First-principles data

formula & system & method & E_vac − E_CBM [eV] \\
\hline
SnSe2 & freestanding sheet & DFT-LDA & 5.47 \\